Relaxed structures from a DFT study of interstitial Pt at the 1/2⟨110⟩ 60° dislocation in Pt (Fm-3m)

They can include metastable forms and reference structures, such as a clean host or a free molecule. Learned potentials proposed many of the starting structures, and made any amorphous part.

The defect in the dipole's cell (Pt631), relaxed in PBEsol with the first 423 atoms held:
631
Lattice="42.2779 0 -0.6929 1.1936 27.1104 0.6847 0 0 8.3149" pbc="T T T"
Pt 19.886 1.14 -0.294
Pt 40.86 10.074 -0.264
Pt 42.398 12.442 -0.335
Pt 14.929 1.365 -0.198
Pt 28.166 5.28 -0.194
Pt 23.306 5.441 -0.23
Pt 25.012 7.633 -0.173
Pt 39.349 7.726 -0.17
Pt 36.134 9.88 -0.16
Pt 41.211 3.319 -0.053
Pt 33.006 5.25 -0.098
Pt 37.839 5.403 -0.083
Pt 29.799 7.508 -0.136
Pt 34.577 7.553 -0.115
Pt 31.403 9.778 -0.118
Pt 26.667 9.852 -0.117
Pt 23.578 12.271 -0.046
Pt 20.491 14.74 0.061
Pt 22.11 16.962 0.119
Pt 6.497 8.136 0.16
Pt 19.104 19.406 0.208
Pt 20.867 21.591 0.25
Pt 3.283 10.302 0.276
Pt 1.832 7.935 0.397
Pt 19.376 26.111 0.375
Pt 3.902 3.552 0.641
Pt 0.425 5.613 0.55
Pt 2.385 1.282 0.67
Pt 5.384 5.79 0.67
Pt 7.409 1.505 0.841
Pt 22.359 1.022 1.047
Pt 17.409 1.259 1.143
Pt 24.053 3.176 1.091
Pt 40.049 12.33 1.115
Pt 12.444 1.446 1.191
Pt 19.124 3.394 1.151
Pt 9.064 3.68 1.159
Pt 30.59 5.237 1.244
Pt 25.738 5.352 1.16
Pt 20.866 5.542 1.173
Pt 15.929 5.752 1.247
Pt 27.405 7.556 1.227
Pt 22.625 7.728 1.214
Pt 41.734 7.829 1.162
Pt 38.498 9.97 1.181
Pt 14.135 3.605 1.255
Pt 35.419 5.313 1.308
Pt 40.266 5.507 1.277
Pt 10.762 5.854 1.346
Pt 32.19 7.507 1.269
Pt 36.963 7.631 1.253
Pt 17.899 7.949 1.26
Pt 13.284 8.148 1.343
Pt 29.034 9.793 1.27
Pt 33.769 9.811 1.255
Pt 24.306 9.941 1.27
Pt 19.616 10.17 1.302
Pt 25.925 12.167 1.324
Pt 42.171 1.156 1.377
Pt 38.747 3.204 1.353
Pt 8.763 8.133 1.436
Pt 14.958 10.408 1.369
Pt 21.236 12.392 1.36
Pt 16.558 12.638 1.411
Pt 22.828 14.614 1.423
Pt 2.049 26.11 1.411
Pt 7.009 26.345 1.436
Pt 10.299 10.499 1.458
Pt 11.866 12.784 1.473
Pt 18.149 14.861 1.467
Pt 13.451 15.044 1.499
Pt 8.742 15.061 1.545
Pt 19.773 17.083 1.526
Pt 15.062 17.283 1.539
Pt 10.327 17.362 1.539
Pt 7.154 19.589 1.536
Pt 3.893 21.74 1.505
Pt 8.726 21.892 1.52
Pt 5.439 24.047 1.453
Pt 5.625 10.413 1.583
Pt 7.17 12.741 1.56
Pt 4.032 14.919 1.631
Pt 5.595 17.263 1.58
Pt 21.477 19.298 1.577
Pt 2.381 19.417 1.591
Pt 16.719 19.502 1.596
Pt 11.931 19.631 1.558
Pt 13.566 21.857 1.617
Pt 10.327 24.161 1.561
Pt 4.186 8.041 1.68
Pt 0.937 10.184 1.742
Pt 2.468 12.557 1.679
Pt 18.426 21.693 1.653
Pt 20.14 23.853 1.695
Pt 15.229 24.049 1.711
Pt 21.849 25.993 1.715
Pt 11.971 26.372 1.709
Pt 16.908 26.219 1.792
Pt 2.878 5.714 1.933
Pt 1.406 3.435 2.005
Pt 4.893 1.414 2.082
Pt 6.46 3.672 2.175
Pt 42.398 12.442 2.437
Pt 19.886 1.14 2.478
Pt 9.943 1.492 2.474
Pt 21.594 3.28 2.498
Pt 23.306 5.441 2.541
Pt 40.859 10.074 2.507
Pt 14.929 1.365 2.573
Pt 16.637 3.508 2.587
Pt 28.166 5.28 2.577
Pt 18.411 5.65 2.59
Pt 8.079 5.824 2.644
Pt 29.799 7.508 2.636
Pt 25.012 7.633 2.599
Pt 39.349 7.726 2.602
Pt 20.252 7.835 2.617
Pt 36.134 9.88 2.612
Pt 41.211 3.319 2.719
Pt 11.615 3.668 2.662
Pt 33.006 5.25 2.674
Pt 37.839 5.403 2.688
Pt 13.394 5.828 2.683
Pt 34.577 7.553 2.657
Pt 15.576 8.061 2.684
Pt 31.403 9.778 2.654
Pt 26.667 9.852 2.654
Pt 21.955 10.049 2.667
Pt 17.285 10.295 2.717
Pt 23.578 12.271 2.726
Pt 11.017 8.177 2.773
Pt 12.629 10.482 2.798
Pt 18.898 12.518 2.77
Pt 14.214 12.732 2.826
Pt 20.491 14.74 2.833
Pt 2.986 23.939 2.84
Pt 4.534 26.236 2.789
Pt 6.497 8.136 2.932
Pt 7.97 10.47 2.898
Pt 9.519 12.784 2.899
Pt 15.803 14.967 2.87
Pt 11.096 15.078 2.904
Pt 22.11 16.962 2.891
Pt 17.423 17.193 2.923
Pt 7.96 17.331 2.938
Pt 12.695 17.344 2.923
Pt 4.767 19.512 2.939
Pt 9.541 19.634 2.925
Pt 6.312 21.83 2.886
Pt 11.142 21.902 2.95
Pt 7.883 24.131 2.87
Pt 9.486 26.403 2.935
Pt 3.283 10.302 3.048
Pt 4.817 12.664 3.001
Pt 6.387 15.004 2.968
Pt 3.231 17.173 3.01
Pt 19.104 19.406 2.98
Pt 14.325 19.58 2.967
Pt 20.867 21.591 3.021
Pt 15.994 21.783 3.035
Pt 12.779 24.121 3.044
Pt 1.679 14.814 3.077
Pt 17.681 23.958 3.103
Pt 19.376 26.111 3.147
Pt 1.832 7.935 3.169
Pt 14.443 26.308 3.173
Pt 0.425 5.613 3.322
Pt 2.385 1.282 3.441
Pt 3.902 3.552 3.412
Pt 5.385 5.79 3.442
Pt 7.409 1.505 3.613
Pt 22.359 1.022 3.818
Pt 17.409 1.259 3.915
Pt 24.053 3.176 3.863
Pt 19.124 3.394 3.923
Pt 9.064 3.68 3.931
Pt 25.738 5.352 3.931
Pt 20.866 5.543 3.944
Pt 41.734 7.829 3.933
Pt 40.049 12.33 3.886
Pt 12.444 1.446 3.963
Pt 14.135 3.605 4.027
Pt 30.59 5.237 4.016
Pt 40.266 5.507 4.048
Pt 15.929 5.752 4.018
Pt 32.19 7.507 4.04
Pt 27.405 7.556 3.998
Pt 36.963 7.631 4.025
Pt 22.625 7.728 3.986
Pt 17.9 7.949 4.032
Pt 29.034 9.793 4.042
Pt 33.769 9.811 4.026
Pt 24.306 9.941 4.042
Pt 38.498 9.97 3.953
Pt 42.171 1.156 4.149
Pt 38.747 3.204 4.125
Pt 35.419 5.313 4.079
Pt 10.763 5.854 4.118
Pt 13.284 8.148 4.114
Pt 19.616 10.17 4.074
Pt 14.958 10.408 4.14
Pt 25.925 12.167 4.095
Pt 21.236 12.392 4.132
Pt 8.763 8.133 4.208
Pt 10.299 10.499 4.23
Pt 16.558 12.638 4.183
Pt 11.866 12.784 4.245
Pt 22.828 14.614 4.195
Pt 18.149 14.861 4.239
Pt 5.439 24.047 4.225
Pt 2.049 26.11 4.182
Pt 7.009 26.345 4.208
Pt 7.17 12.741 4.331
Pt 13.451 15.044 4.271
Pt 8.742 15.061 4.316
Pt 19.773 17.083 4.298
Pt 15.062 17.283 4.311
Pt 10.327 17.362 4.311
Pt 21.477 19.298 4.349
Pt 7.153 19.589 4.308
Pt 11.931 19.631 4.33
Pt 3.893 21.74 4.277
Pt 8.726 21.892 4.292
Pt 10.327 24.161 4.332
Pt 5.625 10.413 4.355
Pt 2.468 12.557 4.45
Pt 4.032 14.919 4.403
Pt 5.595 17.263 4.352
Pt 2.381 19.417 4.362
Pt 16.719 19.502 4.367
Pt 18.426 21.693 4.425
Pt 13.566 21.857 4.389
Pt 4.186 8.041 4.452
Pt 0.937 10.184 4.514
Pt 20.14 23.853 4.467
Pt 15.229 24.049 4.482
Pt 21.849 25.992 4.487
Pt 11.971 26.372 4.48
Pt 16.908 26.219 4.564
Pt 2.878 5.714 4.705
Pt 1.406 3.435 4.777
Pt 4.894 1.414 4.854
Pt 6.46 3.672 4.947
Pt 19.886 1.14 5.25
Pt 9.943 1.492 5.246
Pt 42.398 12.442 5.208
Pt 14.929 1.365 5.345
Pt 21.594 3.28 5.27
Pt 28.166 5.28 5.349
Pt 23.306 5.441 5.313
Pt 40.859 10.074 5.279
Pt 16.638 3.508 5.359
Pt 11.615 3.668 5.433
Pt 33.006 5.25 5.445
Pt 18.412 5.65 5.362
Pt 8.079 5.824 5.416
Pt 29.799 7.508 5.408
Pt 25.012 7.633 5.37
Pt 34.577 7.553 5.428
Pt 39.349 7.726 5.373
Pt 20.252 7.835 5.389
Pt 31.403 9.778 5.425
Pt 26.667 9.852 5.426
Pt 36.134 9.88 5.384
Pt 21.955 10.049 5.439
Pt 41.211 3.319 5.491
Pt 37.839 5.403 5.46
Pt 13.394 5.828 5.455
Pt 15.576 8.061 5.456
Pt 11.017 8.177 5.545
Pt 17.285 10.295 5.489
Pt 23.578 12.271 5.498
Pt 18.898 12.518 5.542
Pt 12.629 10.482 5.569
Pt 14.214 12.732 5.597
Pt 20.491 14.74 5.604
Pt 15.803 14.967 5.641
Pt 2.986 23.939 5.612
Pt 7.883 24.131 5.642
Pt 4.534 26.236 5.56
Pt 6.497 8.136 5.703
Pt 7.97 10.47 5.67
Pt 9.519 12.784 5.67
Pt 6.387 15.004 5.739
Pt 11.096 15.078 5.675
Pt 22.11 16.962 5.663
Pt 17.423 17.193 5.695
Pt 7.96 17.331 5.71
Pt 12.695 17.344 5.695
Pt 4.767 19.512 5.711
Pt 9.541 19.634 5.697
Pt 14.325 19.58 5.739
Pt 6.312 21.83 5.658
Pt 11.142 21.902 5.722
Pt 9.486 26.403 5.706
Pt 3.283 10.302 5.819
Pt 4.817 12.664 5.772
Pt 1.679 14.814 5.848
Pt 3.231 17.173 5.782
Pt 19.104 19.406 5.751
Pt 20.867 21.591 5.793
Pt 15.994 21.783 5.807
Pt 12.779 24.121 5.815
Pt 1.832 7.935 5.94
Pt 17.68 23.958 5.875
Pt 19.376 26.111 5.919
Pt 14.443 26.308 5.944
Pt 0.425 5.613 6.093
Pt 2.385 1.282 6.213
Pt 3.902 3.552 6.184
Pt 5.385 5.79 6.213
Pt 7.409 1.505 6.384
Pt 22.359 1.022 6.59
Pt 24.053 3.176 6.634
Pt 17.409 1.259 6.687
Pt 12.444 1.446 6.735
Pt 19.124 3.394 6.695
Pt 9.064 3.68 6.702
Pt 25.738 5.352 6.703
Pt 20.866 5.543 6.716
Pt 41.734 7.829 6.705
Pt 38.498 9.97 6.725
Pt 40.049 12.33 6.658
Pt 14.135 3.605 6.798
Pt 30.59 5.237 6.788
Pt 40.266 5.507 6.82
Pt 15.929 5.752 6.79
Pt 32.19 7.507 6.812
Pt 27.405 7.556 6.77
Pt 36.963 7.631 6.797
Pt 22.625 7.728 6.758
Pt 17.9 7.949 6.803
Pt 29.034 9.793 6.814
Pt 33.769 9.811 6.798
Pt 24.306 9.941 6.814
Pt 19.616 10.17 6.846
Pt 42.171 1.156 6.921
Pt 38.747 3.204 6.897
Pt 35.419 5.313 6.851
Pt 10.762 5.854 6.889
Pt 13.284 8.148 6.886
Pt 14.958 10.408 6.912
Pt 25.925 12.167 6.867
Pt 21.236 12.392 6.904
Pt 8.763 8.133 6.98
Pt 10.299 10.499 7.002
Pt 16.558 12.638 6.954
Pt 11.866 12.784 7.017
Pt 22.828 14.614 6.966
Pt 18.149 14.861 7.011
Pt 13.451 15.044 7.042
Pt 3.893 21.74 7.048
Pt 5.439 24.047 6.996
Pt 2.049 26.11 6.954
Pt 7.009 26.345 6.979
Pt 5.625 10.413 7.126
Pt 7.17 12.741 7.103
Pt 8.742 15.061 7.088
Pt 19.773 17.083 7.07
Pt 5.595 17.263 7.123
Pt 15.062 17.283 7.083
Pt 10.327 17.362 7.083
Pt 21.477 19.298 7.12
Pt 2.381 19.417 7.134
Pt 16.719 19.502 7.139
Pt 7.153 19.589 7.08
Pt 11.931 19.631 7.101
Pt 8.726 21.892 7.063
Pt 10.327 24.161 7.104
Pt 4.186 8.041 7.224
Pt 2.468 12.557 7.222
Pt 4.032 14.919 7.174
Pt 18.426 21.693 7.196
Pt 13.566 21.857 7.16
Pt 20.14 23.853 7.239
Pt 0.937 10.184 7.286
Pt 15.229 24.049 7.254
Pt 21.849 25.992 7.259
Pt 16.908 26.219 7.336
Pt 11.971 26.372 7.252
Pt 1.406 3.435 7.549
Pt 2.878 5.714 7.477
Pt 4.893 1.414 7.625
Pt 6.46 3.672 7.718
Pt 9.943 1.492 8.018
Pt 21.594 3.28 8.042
Pt 16.637 3.508 8.131
Pt 18.411 5.65 8.134
Pt 11.615 3.668 8.205
Pt 8.079 5.824 8.187
Pt 13.393 5.828 8.227
Pt 20.252 7.835 8.16
Pt 15.576 8.061 8.227
Pt 21.955 10.049 8.211
Pt 11.017 8.177 8.317
Pt 17.285 10.295 8.261
Pt 12.629 10.482 8.341
Pt 18.898 12.518 8.314
Pt 4.533 26.236 8.332
Pt 7.97 10.47 8.442
Pt 14.214 12.732 8.369
Pt 9.519 12.784 8.442
Pt 15.803 14.967 8.413
Pt 11.096 15.078 8.447
Pt 6.312 21.83 8.429
Pt 2.986 23.939 8.384
Pt 7.883 24.131 8.414
Pt 4.817 12.664 8.544
Pt 6.387 15.004 8.511
Pt 17.423 17.193 8.467
Pt 7.96 17.331 8.482
Pt 12.695 17.344 8.467
Pt 4.767 19.512 8.483
Pt 9.541 19.634 8.468
Pt 14.325 19.58 8.511
Pt 11.142 21.902 8.493
Pt 9.485 26.403 8.478
Pt 1.679 14.814 8.62
Pt 3.231 17.173 8.554
Pt 15.994 21.783 8.578
Pt 17.68 23.958 8.647
Pt 12.779 24.121 8.587
Pt 14.443 26.308 8.716
Pt 24.837 0.925 -0.366
Pt 26.512 3.084 -0.266
Pt 29.779 0.713 -0.191
Pt 37.699 12.219 -0.215
Pt 31.395 2.97 -0.112
Pt 28.274 12.087 -0.079
Pt 32.989 12.066 -0.126
Pt 29.862 14.336 -0.062
Pt 34.566 14.374 -0.148
Pt 31.438 16.602 -0.062
Pt 34.706 0.812 -0.016
Pt 39.696 1.045 0.007
Pt 36.283 3.103 -0.035
Pt 25.171 14.493 0.006
Pt 26.773 16.722 0.04
Pt 28.418 18.978 0.074
Pt 23.804 19.17 0.153
Pt 25.638 21.388 0.172
Pt 27.559 23.549 0.183
Pt 30.304 21.218 0.31
Pt 22.598 23.76 0.271
Pt 29.31 25.656 0.285
Pt 24.329 25.898 0.279
Pt 32.699 23.216 0.568
Pt 34.305 25.615 0.65
Pt 39.371 25.894 0.734
Pt 37.897 23.637 0.782
Pt 42.816 23.83 0.78
Pt 41.354 21.529 0.877
Pt 39.933 19.191 1.021
Pt 36.634 21.317 1.019
Pt 27.306 0.825 1.066
Pt 41.609 14.695 1.057
Pt 38.455 16.832 1.126
Pt 28.961 3 1.195
Pt 35.346 12.132 1.222
Pt 36.915 14.473 1.18
Pt 35.259 18.982 1.226
Pt 32.239 0.724 1.303
Pt 33.835 3.016 1.325
Pt 30.631 12.052 1.288
Pt 32.213 14.331 1.285
Pt 33.774 16.638 1.264
Pt 37.214 0.938 1.391
Pt 27.515 14.394 1.36
Pt 29.098 16.631 1.381
Pt 30.698 18.897 1.408
Pt 24.442 16.827 1.467
Pt 26.117 19.057 1.497
Pt 28.004 21.295 1.578
Pt 23.24 21.491 1.595
Pt 30.066 23.443 1.644
Pt 25.061 23.66 1.608
Pt 26.814 25.791 1.629
Pt 0.875 17.063 1.682
Pt 31.83 25.551 1.876
Pt 35.404 23.529 2.101
Pt 36.878 25.786 2.098
Pt 41.853 25.998 2.117
Pt 40.367 23.728 2.179
Pt 42.292 19.304 2.338
Pt 38.979 21.426 2.321
Pt 24.836 0.925 2.409
Pt 40.802 16.945 2.44
Pt 34.04 21.292 2.369
Pt 26.513 3.085 2.509
Pt 39.262 14.583 2.504
Pt 37.592 19.086 2.501
Pt 29.787 0.731 2.574
Pt 32.991 12.072 2.646
Pt 37.699 12.222 2.557
Pt 34.565 14.393 2.623
Pt 36.111 16.734 2.584
Pt 31.4 2.976 2.656
Pt 36.295 3.113 2.735
Pt 28.274 12.084 2.693
Pt 29.862 14.332 2.711
Pt 31.438 16.602 2.714
Pt 32.946 18.941 2.684
Pt 34.74 0.837 2.752
Pt 39.704 1.048 2.777
Pt 25.169 14.488 2.778
Pt 26.766 16.708 2.811
Pt 28.416 18.971 2.83
Pt 23.796 19.167 2.922
Pt 31.317 21.299 2.851
Pt 25.584 21.38 2.931
Pt 1.483 21.636 2.92
Pt 27.562 23.569 2.968
Pt 22.602 23.759 3.045
Pt 29.319 25.689 3.057
Pt 24.331 25.895 3.052
Pt 32.847 23.44 3.36
Pt 34.387 25.681 3.418
Pt 39.387 25.897 3.505
Pt 37.91 23.634 3.553
Pt 42.818 23.829 3.552
Pt 36.53 21.348 3.721
Pt 41.361 21.529 3.657
Pt 27.32 0.822 3.841
Pt 41.61 14.695 3.829
Pt 39.937 19.191 3.797
Pt 36.915 14.478 3.949
Pt 38.455 16.834 3.897
Pt 28.966 3.004 3.968
Pt 35.347 12.134 3.992
Pt 33.774 16.647 4.041
Pt 35.246 19.008 3.968
Pt 32.269 0.762 4.078
Pt 33.846 3.027 4.097
Pt 30.631 12.051 4.059
Pt 32.215 14.33 4.056
Pt 27.515 14.393 4.132
Pt 29.097 16.631 4.149
Pt 30.7 18.899 4.106
Pt 37.231 0.946 4.164
Pt 24.442 16.825 4.241
Pt 27.883 21.263 4.25
Pt 26.102 19.047 4.263
Pt 30.214 23.499 4.34
Pt 23.246 21.491 4.378
Pt 25.079 23.657 4.384
Pt 26.826 25.794 4.407
Pt 0.875 17.062 4.453
Pt 31.886 25.635 4.652
Pt 35.435 23.557 4.884
Pt 36.914 25.802 4.872
Pt 41.86 25.998 4.889
Pt 40.368 23.727 4.952
Pt 42.294 19.303 5.112
Pt 34.135 21.276 5.081
Pt 38.941 21.433 5.072
Pt 24.841 0.926 5.18
Pt 40.801 16.946 5.213
Pt 26.515 3.082 5.281
Pt 37.7 12.221 5.328
Pt 39.262 14.583 5.276
Pt 37.586 19.084 5.257
Pt 29.798 0.736 5.353
Pt 31.403 2.982 5.432
Pt 32.989 12.065 5.417
Pt 34.567 14.378 5.391
Pt 36.114 16.723 5.353
Pt 32.955 18.913 5.43
Pt 30.186 21.146 5.351
Pt 34.747 0.843 5.529
Pt 36.295 3.114 5.51
Pt 28.274 12.086 5.465
Pt 29.862 14.333 5.483
Pt 31.435 16.6 5.485
Pt 39.704 1.047 5.551
Pt 25.171 14.492 5.55
Pt 26.773 16.717 5.587
Pt 28.405 18.958 5.594
Pt 23.8 19.168 5.698
Pt 25.617 21.386 5.74
Pt 1.485 21.636 5.694
Pt 27.599 23.555 5.715
Pt 22.606 23.76 5.816
Pt 29.348 25.671 5.835
Pt 24.333 25.898 5.822
Pt 32.87 23.49 6.091
Pt 34.402 25.703 6.192
Pt 37.905 23.642 6.332
Pt 42.816 23.829 6.324
Pt 39.386 25.898 6.28
Pt 41.348 21.53 6.421
Pt 36.573 21.337 6.476
Pt 27.321 0.81 6.61
Pt 41.609 14.695 6.6
Pt 39.932 19.193 6.565
Pt 28.964 2.999 6.741
Pt 36.915 14.469 6.721
Pt 38.454 16.832 6.669
Pt 35.263 18.956 6.724
Pt 30.63 12.05 6.831
Pt 35.346 12.128 6.764
Pt 32.212 14.326 6.827
Pt 33.777 16.614 6.806
Pt 32.245 0.737 6.854
Pt 37.213 0.936 6.937
Pt 33.837 3.02 6.872
Pt 27.515 14.397 6.904
Pt 29.107 16.642 6.925
Pt 30.677 18.915 6.926
Pt 32.178 21.124 6.883
Pt 24.443 16.827 7.012
Pt 26.117 19.062 7.043
Pt 28.037 21.294 7.067
Pt 23.256 21.493 7.147
Pt 30.152 23.387 7.089
Pt 0.875 17.062 7.225
Pt 25.078 23.666 7.153
Pt 26.826 25.789 7.171
Pt 31.838 25.57 7.444
Pt 36.871 25.783 7.649
Pt 35.372 23.529 7.654
Pt 40.363 23.728 7.725
Pt 41.854 25.998 7.662
Pt 38.954 21.429 7.845
Pt 42.291 19.304 7.881
Pt 39.262 14.581 8.048
Pt 40.801 16.945 7.984
Pt 37.584 19.08 8.032
Pt 36.114 16.717 8.128
Pt 34.391 21.148 8.054
Pt 32.959 18.898 8.248
Pt 1.482 21.636 8.463
